According to r2SCAN shifted to the HSE06 gap + SOC, TlBeBr3 (space group C2/m) has an onset of direct absorption at 1 per μm of 4.33 eV, a calculated onset above band gap of 0.30 eV, an onset of direct absorption at 10 per μm of 4.67 eV, a direct absorption at 589 nm of 0.00 per μm and an efficiency of an ideal solar cell 0.5 μm thick by direct absorption of 0.0 %.